DFT results

* Al5GaS6 (No. 8): r2SCAN+D3(BJ) (remark: doubtful) a-axis lattice constant 16.08 Å